{"compound": "orthorhombic Ba₂NiSn₃", "space_group": "Fmmm, no. 69", "method": "r2SCAN meta-GGA", "elastic tensor component C11 [GPa]": 93.1, "elastic tensor component C12 [GPa]": 17.2, "elastic tensor component C13 [GPa]": 39.1, "elastic tensor component C22 [GPa]": 63.5, "elastic tensor component C23 [GPa]": 17.0, "elastic tensor component C33 [GPa]": 95.2}
{"compound": "rhombohedral Mg₂Cu₃Al₂", "space_group": "R3̄m, no. 166", "method": "r2SCAN meta-GGA", "elastic tensor component C11 [GPa]": 173, "elastic tensor component C12 [GPa]": 70.7, "elastic tensor component C13 [GPa]": 43.0, "elastic tensor component C33 [GPa]": 123, "elastic tensor component C44 [GPa]": 50.4, "elastic tensor component C14 [GPa]": -19.7}